DFT results

Q: What does HSE06 give for a substitutional carbon impurity at the antimony site in GaSb?
A: The d_min(C–Ga), q = -1 is 2.09 Å and the Δr(C) from the lattice site, q = -1 is 0.01 Å.

Task: estimate the r2SCAN result for a substitutional carbon impurity at the nitrogen site in GaN.
Answer: d_min(C–Ga), q = 0 1.95 Å and Δr(C) from the lattice site, q = 0 0.03 Å